[HSE06 on r²SCAN geometries] non-crystalline InGaZnO4, O atom (neighbours Ga at 1.87 Å (which has 4 O), In at 2.12 Å (4 O), In at 2.13 Å (5 O); 2.5 Å from the defect) at an O vacancy (charge +1; the missing O was bonded to 3 In and 1 Zn; nearest metals In at 1.8 Å, Zn at 1.9 Å, In at 2.5 Å, In at 2.6 Å and Ga at 3.5 Å) (remark: a learned potential made the glass; this form is never the stable one in HSE06): site-projected s spin magnetisation (PAW sphere) = 0.006 electrons, α minus β p-electron population in the atom's PAW sphere = 0.065 electrons